Simulation summary

r2SCAN gives a neutral nickel-on-boron antisite (Ni_B) in cubic B1 Ni2 (Fm-3m, cubic) (24-site supercell, μ_B at the B-rich limit) an E_form of 3.69 eV. HSE06 predicts that a neutral native yttrium interstitial (Y_i) in trigonal Ca1 Te3 Y2 (P-3m1, trigonal) (24-atom supercell, referenced to the pure elements) (remark: doubtful: it includes the strain energy of another functional's geometry) has an E_form of 4.54 eV. BEEF-vdW gives a neutral N vacancy (next to 3 Mg and 3 Mo) in MgZnMo2N4 (P-3m1) (32-atom cell, from the pure elements) an E_form of 3.25 eV. HSE06 predicts that a neutral native oxygen interstitial (O_i) in trigonal Cr1 F1 Li2 O2 (P-3m1, trigonal) (24-atom supercell, referenced to the pure elements) (remark: not the ground state) has an E_form of 2.73 eV.